{"formula": "fcc copper", "case": "biaxially strained by +0.75% in the (001) plane", "xc": "RPBE", "ρ0λ within the basal plane [10⁻¹⁶ Ω m²]": 6.922, "ρ0λ along c [10⁻¹⁶ Ω m²]": 6.976, "strain energy [meV atom⁻¹]": 0.171, "mean in-plane stress σ∥ (positive = tensile) [GPa]": 0.424}
{"formula": "TaWN", "sg": "P3m1, trigonal", "xc": "DFT-PBE", "ρ0λ within the basal plane [10⁻¹⁶ Ω m²]": 7.075, "ρ0λ along c [10⁻¹⁶ Ω m²]": 5.628}
{"formula": "L10 NbIr", "xc": "DFT-r2SCAN", "ρ0λ within the basal plane [10⁻¹⁶ Ω m²]": 5.804, "ρ0λ along c [10⁻¹⁶ Ω m²]": 6.311}
{"formula": "omega-phase titanium", "case": "P = 8 GPa", "xc": "DFT-r2SCAN", "ρ0λ within the basal plane [10⁻¹⁶ Ω m²]": 14.23, "ρ0λ along c [10⁻¹⁶ Ω m²]": 15.23}
{"formula": "TiVMoC2", "sg": "R3m", "xc": "DFT-PBEsol", "ρ0λ within the basal plane [10⁻¹⁶ Ω m²]": 13.90, "ρ0λ along c [10⁻¹⁶ Ω m²]": 13.00, "Poisson's ratio from the Hill-averaged bulk and shear moduli": 0.260, "longitudinal wave velocity of the polycrystalline aggregate [km s⁻¹]": 8.091, "polycrystalline shear wave velocity [km s⁻¹]": 4.610, "Debye temperature ΘD from the average sound velocity [K]": 688.2}
{"formula": "TaNbMoC₂", "sg": "R3m, rhombohedral", "xc": "DFT-PBEsol", "ρ0λ within the basal plane [10⁻¹⁶ Ω m²]": 9.617, "ρ0λ along c [10⁻¹⁶ Ω m²]": 7.375, "Poisson's ratio from the Hill-averaged bulk and shear moduli": 0.278, "longitudinal wave velocity of the polycrystalline aggregate [km s⁻¹]": 6.757, "polycrystalline shear wave velocity [km s⁻¹]": 3.744, "Debye temperature ΘD from the average sound velocity [K]": 540.1}
{"formula": "yttrium hypocarbide (Y₂C)", "sg": "R3̄m, rhombohedral", "xc": "DFT-r2SCAN", "ρ0λ within the basal plane [10⁻¹⁶ Ω m²]": 16.47, "ρ0λ along c [10⁻¹⁶ Ω m²]": 50.51}
{"formula": "face-centered cubic palladium", "case": "biaxially strained by +1.5% in the (001) plane", "xc": "DFT-PBEsol", "ρ0λ within the basal plane [10⁻¹⁶ Ω m²]": 4.013, "ρ0λ along c [10⁻¹⁶ Ω m²]": 4.145, "strain energy [meV atom⁻¹]": 2.968, "mean in-plane stress σ∥ (positive = tensile) [GPa]": 1.999}
{"formula": "WTiC₂", "sg": "P4̄m2, tetragonal", "xc": "DFT-PBEsol", "ρ0λ within the basal plane [10⁻¹⁶ Ω m²]": 9.585, "ρ0λ along c [10⁻¹⁶ Ω m²]": 15.45}
{"formula": "AlCu", "sg": "R-3m", "xc": "DFT-r2SCAN", "ρ0λ within the basal plane [10⁻¹⁶ Ω m²]": 7.104, "ρ0λ along c [10⁻¹⁶ Ω m²]": 10.60}
{"formula": "Ta₂HfC₃", "sg": "I4/mmm, tetragonal", "xc": "DFT-PBEsol", "ρ0λ within the basal plane [10⁻¹⁶ Ω m²]": 9.370, "ρ0λ along c [10⁻¹⁶ Ω m²]": 8.716, "Poisson's ratio from the Hill-averaged bulk and shear moduli": 0.211, "longitudinal wave velocity of the polycrystalline aggregate [km s⁻¹]": 6.580, "polycrystalline shear wave velocity [km s⁻¹]": 3.983, "Debye temperature ΘD from the average sound velocity [K]": 584.0}
{"formula": "B2 AuZn", "sg": "Pm-3m", "case": "-0.5% uniaxial strain along [111]", "xc": "PBE+D3", "ρ0λ within the basal plane [10⁻¹⁶ Ω m²]": 8.304, "ρ0λ along c [10⁻¹⁶ Ω m²]": 8.083, "strain energy [meV atom⁻¹]": 0.154, "uniaxial tensile stress (negative in compression) [GPa]": -0.617}
{"formula": "B2 ruthenium monoaluminide", "sg": "Pm3̄m, cubic", "case": "biaxially strained by +0.8% in the (001) plane", "xc": "optB88-vdW", "ρ0λ within the basal plane [10⁻¹⁶ Ω m²]": 5.725, "ρ0λ along c [10⁻¹⁶ Ω m²]": 5.476, "mean in-plane stress σ∥ (positive = tensile) [GPa]": 2.453}
{"formula": "Ta2WN3", "sg": "P-62m", "xc": "DFT-PBEsol", "ρ0λ within the basal plane [10⁻¹⁶ Ω m²]": 14.79, "ρ0λ along c [10⁻¹⁶ Ω m²]": 8.213, "Poisson's ratio from the Hill-averaged bulk and shear moduli": 0.313, "longitudinal wave velocity of the polycrystalline aggregate [km s⁻¹]": 6.008, "polycrystalline shear wave velocity [km s⁻¹]": 3.136, "Debye temperature ΘD from the average sound velocity [K]": 468.9}
{"formula": "HfF₂", "sg": "I4/mmm, tetragonal", "xc": "DFT-r2SCAN", "ρ0λ within the basal plane [10⁻¹⁶ Ω m²]": 25.14, "ρ0λ along c [10⁻¹⁶ Ω m²]": 5.243}
{"formula": "D022 titanium trialuminide", "xc": "DFT-PBEsol", "ρ0λ within the basal plane [10⁻¹⁶ Ω m²]": 13.95, "ρ0λ along c [10⁻¹⁶ Ω m²]": 15.15}